Computed values

With r2SCAN, we obtain for the (10$\bar{1}$1) surface plane of ε-TiO (t$_{film}$ = 7.1 Å) an electronic DOS in a window of about ±0.2 eV centered on the Fermi energy of 0.434 states/eV per atom.
Calculations on Sb substituting for Ge in SnGeO4 (Cmmm) (1 in 4) with PBE (remark: doubtful) yield a substitutional energy of 0.9 eV.
Calculations on Bi$_{2}$SeSI$_{2}$ (Pmc2$_{1}$, orthorhombic) with r2SCAN yield a density of 6.361 g/cm^3, a mean NN distance of 2.842 Å, a lattice parameter along the a axis of 4.226 Å, a cell parameter along the b axis of 10.88 Å, a lattice constant c of 8.892 Å and an average distance from S to its 3 nearest neighbors of 2.717 Å.
With LDA, we obtain for the (100) surface plane of Ga$_{3}$P$_{2}$As (I$\bar{4}$m2, tetragonal) (t$_{film}$ = 5.8 Å) an ionisation energy of 5.4 eV.
Calculations on a sheet of Pt4O4SeS3 (P3m1) (1 layer) with r2SCAN+rVV10 (remark: doubtful) yield an ionisation energy of 5.6 eV.
With HSE06@PBE, we obtain for a sheet of Al2SeS (P-3m1) (1 layer) a theoretical VBM–CBM gap of 2.9 eV.
Calculations on InAl5N6 (Cm) with MACE-MPA-0 (machine-learned potential) yield an E$_{form}$ of -1.2 eV/atom.
With revTPSS, we obtain for a neutral tungsten monovacancy (V$_{W}$) (site 3 of 4) in ordered WS$_{1.75}$Te$_{0.25}$ (P3m1, trigonal) (36 atoms per supercell, pure elements as reference) (remark: doubtful: it includes the strain energy of another functional's geometry) a ΔE$_{f}$ of 6.3 eV.
Calculations on the (101) surface plane of CuO (P4$_{2}$/mmc, tetragonal) (t$_{film}$ = 7.7 Å) with PBE yield a γ$_{surf}$ of 0.6 J/m^2.
Calculations on Ge substituting for Al (next to 6 Al and 6 Zn) in Zn2Al5 (C2/m) (4% Ge) with PBE yield an electronic DOS in a window of about ±0.4 eV centered on the Fermi energy of 0.362 states/eV per atom.
With PBE, we obtain for the neutral sulfur self-interstitial (S$_{i}$) in TiS$_{2}$ (I4$_{1}$/amd, tetragonal) (24-atom cell, S-rich growth conditions) (remark: doubtful: it includes the strain energy of another functional's geometry) a ΔE$_{f}$ of 1.8 eV.
With PET-OMAD-S+D3(BJ) (machine-learned potential), we obtain for WMo$_{2}$S$_{3}$Se$_{3}$ (Cm, monoclinic) a min. optical phonon freq. at Γ (imag. as negative) of 99.08 cm-1.